Calculated properties

crystal, case, functional, remark, result
non-crystalline InGaZnO₄ formed by cooling at 270 kelvin per picosecond, "O atom (bonded to 1 In, 1 Ga and 2 Zn at 1.89 to 2.22 Å), defect-free, melt-quenched sample 6", LAK on r²SCAN geometries, such values missed their lab check; a learned potential made the glass, C_Q(¹⁷O) 3.02 MHz
amorphous phase of In-Ga-Zn-O with 3:1:2 cation stoichiometry, "O atom (bonded to 2 In and 1 Ga; 3.06 Å from the defect) at an O vacancy holding two H (charge 0; as two H on metals; the missing O was bonded to 4 In; nearest metals In at 1.9 Å, In at 2.2 Å, In at 2.4 Å, In at 2.4 Å and Ga at 3.4 Å)", r²SCAN, such values missed their lab check; a learned potential made the glass, C_Q(¹⁷O) 3.97 MHz; electric-field-gradient (EFG) asymmetry η 0.67
amorphous phase of In-Ga-Zn-O with 4:2:3 cation stoichiometry, "O atom (bonded to 2 In and 1 Ga at 1.81 to 2.17 Å), defect-free, melt-quenched sample 3", r²SCAN, such values missed their lab check; a learned potential made the glass, C_Q(¹⁷O) 4.97 MHz; electric-field-gradient (EFG) asymmetry η 0.74
"indium gallium oxide (amorphous, 2 In per 1 Ga)", "O atom (bonded to 3 In and 1 Ga at 1.88 to 2.35 Å) (the higher in coupling of 2 such), defect-free, melt-quenched sample 2", r²SCAN, such values missed their lab check; a learned potential made the glass, C_Q(¹⁷O) 3.38 MHz; electric-field-gradient (EFG) asymmetry η 0.29
amorphous In-Ga-Zn oxide (In:Ga:Zn = 1:3:2), "O atom (bonded to 1 In, 1 Ga and 1 Zn; 2.87 Å from the defect) at interstitial H (charge -1; as H on metal; nearest metals Zn at 1.6 Å, In at 2.1 Å, Ga at 2.4 Å, Ga at 3.1 Å and Ga at 3.2 Å)", r²SCAN, such values missed their lab check; a learned potential made the glass; usually not the lowest form at this charge; includes a lasting rearrangement of the glass, C_Q(¹⁷O) 5.10 MHz; electric-field-gradient (EFG) asymmetry η 0.24
amorphous In-Ga-Zn oxide (In:Ga:Zn = 4:1:1), "O atom (bonded to 2 In, 1 Ga and 1 Zn at 1.95 to 2.22 Å), defect-free, quenched sample 4", r²SCAN, "such values missed their lab check; a learned potential made the glass; the sign means little, as η is near 1", C_Q(¹⁷O) 1.48 MHz; electric-field-gradient (EFG) asymmetry η 0.93
"gallium zinc oxide (amorphous, 1 Ga per 2 Zn)", "O atom (bonded to 2 Ga and 2 Zn; 3.41 Å from the defect) at an O vacancy (charge +2; the missing O was bonded to 1 Ga and 2 Zn; nearest metals Zn at 2.5 Å, Zn at 2.5 Å, Ga at 2.9 Å, Ga at 3.1 Å and Ga at 3.4 Å)", LAK on r²SCAN geometries, such values missed their lab check; a learned potential made the glass; includes a lasting rearrangement of the glass, C_Q(¹⁷O) 4.33 MHz
amorphous phase of In-Ga-Zn-O with 2:2:1 cation stoichiometry, "O atom (bonded to 2 In and 1 Ga; 3.69 Å from the defect) at interstitial H (charge +1; as a hydroxyl; nearest metals Ga at 2.3 Å, Ga at 2.5 Å, Zn at 2.6 Å, In at 2.7 Å and Zn at 3.2 Å)", LAK on r²SCAN geometries, such values missed their lab check; a learned potential made the glass, C_Q(¹⁷O) 2.52 MHz
amorphous phase of In-Ga-Zn-O with 5:1:6 cation stoichiometry, "O atom (bonded to 1 In, 1 Ga and 1 Zn at 1.84 to 2.14 Å), defect-free, melt-quenched sample 4", r²SCAN, such values missed their lab check; a learned potential made the glass, C_Q(¹⁷O) -4.79 MHz; electric-field-gradient (EFG) asymmetry η 0.87
amorphous In-Zn oxide (In:Zn = 1:1), "O atom (of a hydroxyl; neighbours In at 2.15 Å (which has 6 O), In at 2.23 Å (5 O), In at 2.43 Å (5 O); H at 0.976 Å; 0.98 Å from the defect) at interstitial H (charge -1; as a hydroxyl; nearest metals In at 2.6 Å, In at 2.6 Å, Zn at 2.7 Å, In at 2.7 Å and Zn at 2.7 Å)", LAK on r²SCAN geometries, "such values missed their lab check; a learned potential made the glass; the structure isn't a minimum in HSE06; it may ionize in a larger cell; metals trap two of the electrons, and in HSE06 such forms are almost never as stable as charge +1; includes a lasting rearrangement of the glass", C_Q(¹⁷O) -5.98 MHz; electric-field-gradient (EFG) asymmetry η 0.45
"indium gallium oxide (amorphous, 3 In per 1 Ga)", "O atom (bonded to 4 In; 2.76 Å from the defect) at an O vacancy (charge +2; the missing O was bonded to 3 In; nearest metals In at 2.2 Å, In at 2.3 Å, In at 2.3 Å, In at 3.6 Å and In at 3.6 Å)", r²SCAN, such values missed their lab check; a learned potential made the glass, C_Q(¹⁷O) 3.71 MHz; electric-field-gradient (EFG) asymmetry η 0.60
"gallium zinc oxide (amorphous, 2 Ga per 1 Zn)", "O atom (bonded to 3 Ga at 1.83 to 1.87 Å), defect-free, melt-quenched sample 2", r²SCAN with semicore states, such values missed their lab check; a learned potential made the glass, C_Q(¹⁷O) 5.57 MHz
amorphous In-Ga-Zn oxide (In:Ga:Zn = 10:1:1), "O atom (bonded to 4 In; 2.82 Å from the defect) at interstitial H (charge +1; as a hydroxyl; nearest metals Zn at 2.4 Å, In at 2.6 Å, Ga at 2.6 Å, In at 2.7 Å and In at 2.8 Å)", r²SCAN, such values missed their lab check; a learned potential made the glass, C_Q(¹⁷O) 2.01 MHz; electric-field-gradient (EFG) asymmetry η 0.22
amorphous Ga-Zn oxide (Ga:Zn = 1:1), "O atom (bonded to 1 Ga and 3 Zn; 3.50 Å from the defect) at an O vacancy holding two H (charge +2; as one H on metal and a hydroxyl; the missing O was bonded to 2 Ga and 2 Zn; nearest metals Ga at 1.8 Å, Zn at 2.6 Å, Zn at 2.9 Å, Ga at 3.0 Å and Zn at 3.1 Å)", r²SCAN, such values missed their lab check; a learned potential made the glass, C_Q(¹⁷O) 1.97 MHz; electric-field-gradient (EFG) asymmetry η 0.14
amorphous phase of In-Ga-Zn-O with 2:1:1 cation stoichiometry, "O atom (bonded to 4 In; 3.84 Å from the defect) at interstitial H (charge -1; as H on metal; nearest metals In at 1.8 Å, Ga at 2.4 Å, In at 2.6 Å, In at 3.2 Å and Zn at 3.4 Å)", LAK on r²SCAN geometries, "such values missed their lab check; a learned potential made the glass; usually not the lowest form at this charge; includes a lasting rearrangement of the glass; the sign means little, as η is near 1", C_Q(¹⁷O) -2.61 MHz
amorphous phase of In-Ga-Zn-O with 1:3:6 cation stoichiometry, "O atom (bonded to 3 Zn; to 4 Zn without the defect; 1.90 Å from the defect) at interstitial H (charge +1; as a hydroxyl; nearest metals Zn at 2.4 Å, Zn at 2.5 Å, Zn at 2.6 Å, Zn at 2.8 Å and Zn at 2.9 Å)", r²SCAN, such values missed their lab check; a learned potential made the glass; includes a lasting rearrangement of the glass, C_Q(¹⁷O) 2.91 MHz; electric-field-gradient (EFG) asymmetry η 0.03
amorphous phase of In-Ga-Zn-O with 1:1:2 cation stoichiometry, "O atom (bonded to 1 In, 1 Ga and 1 Zn at 1.89 to 2.03 Å), defect-free, melt-quenched sample 4", r²SCAN with semicore states, such values missed their lab check; a learned potential made the glass, C_Q(¹⁷O) 4.23 MHz
amorphous phase of In-Ga-Zn-O with 1:1:4 cation stoichiometry, "O atom (bonded to 1 In, 1 Ga and 1 Zn; to 2 In, 1 Ga and 1 Zn without the defect; 3.82 Å from the defect) at interstitial H (charge -1; as H on metal; nearest metals Zn at 1.7 Å, In at 1.8 Å, Zn at 2.6 Å, Ga at 3.2 Å and Zn at 3.2 Å)", LAK on r²SCAN geometries, such values missed their lab check; a learned potential made the glass; usually not the lowest form at this charge, C_Q(¹⁷O) 4.06 MHz
amorphous phase of In-Ga-Zn-O with 3:2:1 cation stoichiometry, "O atom (bonded to 2 In and 2 Ga; 3.17 Å from the defect) at an O vacancy holding two H (charge +2; as one H on metal and a hydroxyl; the missing O was bonded to 2 In and 1 Zn; nearest metals In at 1.9 Å, Zn at 2.3 Å, In at 2.6 Å, Ga at 2.9 Å and Ga at 3.3 Å)", LAK on r²SCAN geometries, "such values missed their lab check; a learned potential made the glass; the sign means little, as η is near 1", C_Q(¹⁷O) 2.77 MHz